DFT results

When a (100)-oriented tetragonal ordered Sc$_{0.2}$In$_{0.8}$N surface (I4/m) (14.6 Å thin film) is calculated with r²SCAN, the average nearest-neighbor distance is 2.231 Å, the film thickness (nucleus to nucleus) is 13.99 Å and the minimum atomic pair distance r$_{min}$ is 2.135 Å.

When a (110)-oriented cubic FeLiPtTi surface (F-43m) (8.3 Å thin film) is calculated with PBEsol, the average nearest-neighbor distance is 2.492 Å, the film thickness (nucleus to nucleus) is 8.314 Å and the minimum atomic pair distance r$_{min}$ is 2.304 Å.

When a (101)-oriented tetragonal Cu$_2$MoPt$_3$ surface (P4/mmm) (5.3 Å thin film) is calculated with r²SCAN, the average nearest-neighbor distance is 2.540 Å, the film thickness (nucleus to nucleus) is 4.463 Å and the minimum atomic pair distance r$_{min}$ is 2.454 Å.

We ran HSE06 on a (100)-oriented tetragonal ordered Mg$_{0.4}$Zn$_{0.6}$Se surface (I-4m2) (4.1 Å thin film) and found that its average nearest-neighbor distance is 2.408 Å, its film thickness (nucleus to nucleus) is 2.588 Å and its minimum atomic pair distance r$_{min}$ is 2.373 Å.

We ran HSE06 on a (110)-oriented orthorhombic Co$_2$NbSb$_2$Sc surface (Pmn2$_1$) (11.3 Å thin film) and found that its average nearest-neighbor distance is 2.463 Å, its film thickness (nucleus to nucleus) is 10.61 Å and its minimum atomic pair distance r$_{min}$ is 2.305 Å.

We ran PBEsol on a (010)-oriented monoclinic CFeGe$_2$MnSc$_2$ surface (Cm) (5.5 Å thin film) and found that its average nearest-neighbor distance is 2.077 Å, its film thickness (nucleus to nucleus) is 3.965 Å and its minimum atomic pair distance r$_{min}$ is 1.741 Å.

We ran r2SCAN+D3(BJ) on a 2D sheet of monoclinic Al$_2$GaTe$_3$ (C2/m) (number of layers: 2) and found that its average nearest-neighbor distance is 2.574 Å, its thickness excluding van der Waals radii is 13.15 Å and its avg. interlayer spacing is 7.677 Å.

We ran PBEsol on a slab cut parallel to the (100) plane of Au$_3$CuIn (approximately 8 Å thick, indexed in the ordered unit cell, with Ga on the outermost In sites) and found that its average nearest-neighbor distance is 2.603 Å, its thickness excluding van der Waals radii is 6.120 Å and its nearest-neighbor distance between a substituted site and the rest of the film is 2.580 Å.

When a slab cut parallel to the (100) plane of Ag$_{12}$Au$_2$In$_5$ (approximately 13 Å thick, indexed in the ordered unit cell, with Al on the outermost In sites) is calculated with PBEsol, the average nearest-neighbor distance is 2.751 Å, the thickness excluding van der Waals radii is 11.89 Å and the nearest-neighbor distance between a substituted site and the rest of the film is 2.612 Å.

We ran r²SCAN on a (11-20)-oriented B8 aluminium phosphide surface (8.9 Å thin film) and found that its average nearest-neighbor distance is 2.423 Å, its film thickness (nucleus to nucleus) is 7.757 Å and its minimum atomic pair distance r$_{min}$ is 2.375 Å.

We ran PBEsol on a (110)-oriented cubic CoGaMnNb surface (F-43m) (10.4 Å thin film) and found that its average nearest-neighbor distance is 2.482 Å, its film thickness (nucleus to nucleus) is 8.527 Å and its minimum atomic pair distance r$_{min}$ is 2.413 Å.

When a (311)-oriented cubic elemental silver surface (Fm-3m) (12.2 Å thin film) is calculated with r²SCAN, the average nearest-neighbor distance is 2.846 Å, the film thickness (nucleus to nucleus) is 10.91 Å and the minimum atomic pair distance r$_{min}$ is 2.817 Å.

We ran r²SCAN on the (100) surface of SrPdNiSb2 (P4/nmm) (9.0 Å film) and found that its average nearest-neighbor distance is 2.659 Å, its film thickness (nucleus to nucleus) is 7.236 Å and its minimum atomic pair distance r$_{min}$ is 2.457 Å.

When a (001)-oriented monoclinic C$_3$Mo$_2$Ta$_2$ surface (C2/m) (10.4 Å thin film) is calculated with r²SCAN, the average nearest-neighbor distance is 2.081 Å, the film thickness (nucleus to nucleus) is 8.625 Å and the minimum atomic pair distance r$_{min}$ is 1.973 Å.

We ran HSE06+D3 on a 2D sheet of monoclinic Hf$_3$Se$_8$Sn (P2/m) (number of layers: 2) and found that its average nearest-neighbor distance is 2.668 Å, its thickness excluding van der Waals radii is 9.516 Å and its avg. interlayer spacing is 6.378 Å.

When the (110) surface of MgAgSn (F-43m) (13.7 Å film) is calculated with r²SCAN, the average nearest-neighbor distance is 2.771 Å, the film thickness (nucleus to nucleus) is 11.65 Å and the minimum atomic pair distance r$_{min}$ is 2.736 Å.

When the (11-20) surface of AcCuTeO6 (P312) (10.4 Å film) is calculated with r²SCAN, the average nearest-neighbor distance is 1.935 Å, the film thickness (nucleus to nucleus) is 9.553 Å and the minimum atomic pair distance r$_{min}$ is 1.780 Å.

We ran HSE06 on the (10-10) surface of CsK2At3 (P-3m1) (4.5 Å film) and found that its average nearest-neighbor distance is 3.430 Å, its film thickness (nucleus to nucleus) is 4.446 Å and its minimum atomic pair distance r$_{min}$ is 3.303 Å.

We ran HSE06+D3 on a 2D sheet of monoclinic chlorothiodithiazyl chloride (P2$_1$) (1-layer slab) and found that its average nearest-neighbor distance is 1.818 Å, its thickness excluding van der Waals radii is 2.803 Å, its length of lattice vector a is 5.451 Å and its lattice parameter b is 6.486 Å.

When a (110)-oriented tetragonal Al$_4$CuRh$_5$ surface (P4/mmm) (4.2 Å thin film) is calculated with r²SCAN, the average nearest-neighbor distance is 2.502 Å, the film thickness (nucleus to nucleus) is 2.353 Å and the minimum atomic pair distance r$_{min}$ is 2.461 Å.

We ran r²SCAN on a (10-10)-oriented rhombohedral Al$_4$Ge$_2$LaNi surface (R-3m) (5.9 Å thin film) and found that its average nearest-neighbor distance is 2.501 Å, its film thickness (nucleus to nucleus) is 5.641 Å and its minimum atomic pair distance r$_{min}$ is 2.303 Å.

When a slab cut parallel to the (11-20) plane of rubidium hexafluororuthenate(V) (thickness of about 8 Å, with substitution of the outermost F by Cl) is calculated with PBEsol, the average nearest-neighbor distance is 2.085 Å, the thickness excluding van der Waals radii is 7.658 Å and the nearest-neighbor distance between a substituted site and the rest of the film is 2.228 Å.

We ran r²SCAN on a (10-10)-oriented trigonal Co$_7$Ni$_2$ surface (P-31m) (11.0 Å thin film) and found that its average nearest-neighbor distance is 2.394 Å, its film thickness (nucleus to nucleus) is 9.708 Å and its minimum atomic pair distance r$_{min}$ is 2.336 Å.

We ran PBEsol on a slab cut parallel to the (001) plane of CsLiPbSe$_2$ (approximately 10 Å thick, indexed in the ordered unit cell, with Rb on the outermost Cs sites) and found that its average nearest-neighbor distance is 2.775 Å, its thickness excluding van der Waals radii is 6.168 Å and its nearest-neighbor distance between a substituted site and the rest of the film is 3.387 Å.